First-principles data

r²SCAN+rVV10 gives CaLaAsTe (R3m) (at a temperature of 600 K) a cubic anharmonic force as a percentage of the harmonic force at classical thermal displacements of 25, a percent 4-phonon contribution to τ⁻¹ of heat-carrying phonons of 13 and a percent of lattice heat conduction due to interband phonon tunneling of 3.

DFT (r2SCAN) predicts that KV5S8 (Cm) (at a temperature of 300 K) has a phonon frequency below which 50% of the heat is carried for a grain size of 100 nm of 77 cm^-1 and a phonon frequency below which 90% of the heat is carried for a grain size of 100 nm of 173 cm^-1.

DFT (r2SCAN) gives the XPS Al 2p signal of beta-NiAl (reference: aluminium, in space group 225) a Fermi-level-referenced binding energy (BE) of 72.41 eV, a chemical shift of the core level of -0.29 eV, a ΔBE (initial-state contribution) of -0.73 eV and a final-state contribution to the CLS of 0.44 eV.

HSE06 + spin-orbit coupling predicts that electrons in PbIF (P4/nmm) has a S at carrier concentration 1e+18 cm⁻³ and T = 900 K of -543 μV K⁻¹, a S at carrier concentration 1e+19 cm⁻³ and T = 900 K of -348 μV K⁻¹, a S at carrier concentration 1e+20 cm⁻³ and T = 900 K of -176 μV K⁻¹ and a S at carrier concentration 1e+21 cm⁻³ and T = 900 K of -98 μV K⁻¹.

r²SCAN+rVV10 predicts that Hg3BeSe4 (I-42m) has a √⟨u²⟩ per Cartesian component for Hg at 0 K of 0.048 Å, a √⟨u²⟩ per Cartesian component for Be at 0 K of 0.072 Å and a √⟨u²⟩ per Cartesian component for Se at 0 K of 0.045 Å.

DFT (r2SCAN) predicts that La8GaAl7O24 (Pm-3m) (remark: has imaginary modes) has a wavenumber of the most imaginary phonon mode of -126 cm^-1 and an upper limit of the phonon spectrum of 816 cm^-1.

DFT (r2SCAN) gives La2Ag2O2SeS (P4mm) a √⟨u²⟩ per Cartesian component for Ag at 0 K of 0.051 Å, a √⟨u²⟩ per Cartesian component for La at 0 K of 0.034 Å, a √⟨u²⟩ per Cartesian component for O at 0 K of 0.057 Å, a √⟨u²⟩ per Cartesian component for Se at 0 K of 0.044 Å and a √⟨u²⟩ per Cartesian component for S at 0 K of 0.056 Å.

r²SCAN+U predicts that Zn2FeRh3O8 (R-3m) (at a temperature of 600 K) has a cubic anharmonic force as a percentage of the harmonic force at classical thermal displacements of 21, a percent 4-phonon contribution to τ⁻¹ of heat-carrying phonons of 10 and a percent of lattice heat conduction due to interband phonon tunneling of 3.